First-principles data

InTe2 [P-3m1], -0.5% biaxial strain in the (10-10) plane; r²SCAN+SOC; average DOS within approximately ±0.2 eV of the Fermi level: 0.536 states/eV per atom; Fermi velocity averaged over the Fermi surface: 7.076 10⁵ m/s
LaCuAuGe2 [I-4m2]; DFT-r2SCAN; average DOS within approximately ±0.2 eV of the Fermi level: 0.260 states/eV per atom
Mo2NbGe2 [P4/mbm]; revTPSS (remark: doubtful); average DOS within approximately ±0.2 eV of the Fermi level: 0.850 states/eV per atom
LaRuGe3 [I4mm]; DFT-PBEsol; average DOS within approximately ±0.2 eV of the Fermi level: 0.384 states/eV per atom
HfZr7 [Immm], +1.2% biaxial strain in the (100) plane; DFT-PBEsol; average DOS within approximately ±0.2 eV of the Fermi level: 1.108 states/eV per atom; E_strain: 4.242 meV/atom; average of the two in-plane principal stresses (tension taken as positive): 2.545 GPa
RhPdNi2Ga2 [P4mm]; DFT-r2SCAN; average DOS within approximately ±0.2 eV of the Fermi level: 0.690 states/eV per atom
BaSr2Hg4 [Immm], -3% biaxial strain in the (001) plane; DFT-PBEsol; average DOS within approximately ±0.2 eV of the Fermi level: 0.715 states/eV per atom; E_strain: 7.332 meV/atom; average of the two in-plane principal stresses (tension taken as positive): -1.276 GPa
beta-brass (CuZn) [Pm-3m], +0.75% biaxial strain in the (111) plane; WC; average DOS within approximately ±0.2 eV of the Fermi level: 0.245 states/eV per atom; Fermi velocity averaged over the Fermi surface: 12.96 10⁵ m/s; E_strain: 0.715 meV/atom; average of the two in-plane principal stresses (tension taken as positive): 1.964 GPa
ScSiGe [Cmcm]; DFT-HSE06 (remark: doubtful); average DOS within approximately ±0.2 eV of the Fermi level: 0.345 states/eV per atom
InGeBi [Cm]; HISS; average DOS within approximately ±0.2 eV of the Fermi level: 0.343 states/eV per atom
Cd2InVAs4 [I-4], +1.5% biaxial strain in the (001) plane; TM; average DOS within approximately ±0.2 eV of the Fermi level: 0.117 states/eV per atom
Ce2AgAuSi2 [P3m1], -1.5% uniaxial strain along [1-100]; mBEEF (remark: doubtful: the cells may be in different spin or electronic states, so their differences needn't come from the stated change); average DOS within approximately ±0.2 eV of the Fermi level: 0.635 states/eV per atom; spin polarization ratio near the Fermi energy: 84.30 %; largest single-site spin moment (m_max): 0.938 μ_B
TaMoAsP [Imm2], -0.75% uniaxial strain along [100]; DFT-r2SCAN; average DOS within approximately ±0.2 eV of the Fermi level: 0.360 states/eV per atom; Fermi velocity averaged over the Fermi surface: 5.005 10⁵ m/s; E_strain: 0.854 meV/atom; uniaxial stress σ (positive in tension): -2.248 GPa
MnRu2PtNi4 [P4/mmm], on the lattice of MnCo2PtNi4; DFT-PBEsol; average DOS within approximately ±0.2 eV of the Fermi level: 1.387 states/eV per atom; spin polarization ratio near the Fermi energy: 14.13 %; polycrystalline shear modulus in the Voigt-Reuss-Hill approximation: 142.7 GPa; E_Hill: 374.2 GPa; elastic stiffness coefficient c11: 470.7 GPa; elastic stiffness coefficient c12: 298.7 GPa
FeCo5Pd [R3m], -2.4% uniaxial strain along [11-20]; DFT-r2SCAN; average DOS within approximately ±0.2 eV of the Fermi level: 0.794 states/eV per atom; spin polarization ratio near the Fermi energy: -65.70 %; largest single-site spin moment (m_max): 2.821 μ_B
ordered Hf2Sc0.5Ga0.5N [P-6m2], +2% uniaxial strain along [1-100]; DFT-HSE06; average DOS within approximately ±0.2 eV of the Fermi level: 0.303 states/eV per atom
Ti3VB4 [Cm], +1.5% uniaxial strain along [100]; optB88-vdW; average DOS within approximately ±0.2 eV of the Fermi level: 0.493 states/eV per atom
GdSnO [P4/nmm]; DFT-PBEsol; average DOS within approximately ±0.2 eV of the Fermi level: 0.217 states/eV per atom; spin polarization ratio near the Fermi energy: 3.45 %; largest single-site spin moment (m_max): 6.750 μ_B
CsTlTaCl6 [P3m1], +3% biaxial strain in the (0001) plane, other dimensions held; DFT-PBEsol; average DOS within approximately ±0.2 eV of the Fermi level: 1.074 states/eV per atom; E_strain: 5.422 meV/atom; average of the two in-plane principal stresses (tension taken as positive): 0.952 GPa
Ba2C2Br [C2/c]; SG4; average DOS within approximately ±0.2 eV of the Fermi level: 0.414 states/eV per atom
Al5PAs4 [R-3m]; DFT-PBEsol; average DOS within approximately ±0.2 eV of the Fermi level: 0.354 states/eV per atom
Pd2BiTe [P-6m2], +2.4% uniaxial strain along [1-100], other dimensions held; DFT-HSE06; average DOS within approximately ±0.2 eV of the Fermi level: 0.389 states/eV per atom; Fermi velocity averaged over the Fermi surface: 6.461 10⁵ m/s; E_strain: 4.946 meV/atom; uniaxial stress σ (positive in tension): 3.040 GPa
BePb3S4 [R-3m]; DFT-r2SCAN; average DOS within approximately ±0.2 eV of the Fermi level: 0.026 states/eV per atom
Zn7Al [Fm-3m]; HISS; average DOS within approximately ±0.2 eV of the Fermi level: 0.295 states/eV per atom
Ta5C3P2 [R-3m]; SOGGA; average DOS within approximately ±0.2 eV of the Fermi level: 0.262 states/eV per atom
V2CAs2 [R-3m], -0.75% biaxial strain in the (0001) plane; rev-vdW-DF2 (remark: doubtful: the average over energy may be far from the value at the Fermi level itself, and can even change the other way); average DOS within approximately ±0.2 eV of the Fermi level: 0.737 states/eV per atom
RhNiAl [P3m1]; PBEsol+SOC; average DOS within approximately ±0.2 eV of the Fermi level: 1.174 states/eV per atom; largest single-site spin moment (m_max): 0.314 μ_B; maximum absolute local orbital moment: 0.034 μ_B
NiAuSn4 [P4/mmm], on the lattice of NiAuIn4; DFT (LDA); average DOS within approximately ±0.2 eV of the Fermi level: 0.422 states/eV per atom
NbWMoSe6 [P3m1]; r²SCAN+SOC; average DOS within approximately ±0.2 eV of the Fermi level: 0.310 states/eV per atom
WNb2O6 [C222]; DFT-r2SCAN; average DOS within approximately ±0.2 eV of the Fermi level: 0.650 states/eV per atom
VPt5Ag2 [I4/mmm]; DFT-r2SCAN; average DOS within approximately ±0.2 eV of the Fermi level: 0.974 states/eV per atom
CrTiSiC3 [P3m1]; MS-PBEl; average DOS within approximately ±0.2 eV of the Fermi level: 0.193 states/eV per atom; spin polarization ratio near the Fermi energy: 79.62 %; largest single-site spin moment (m_max): 2.038 μ_B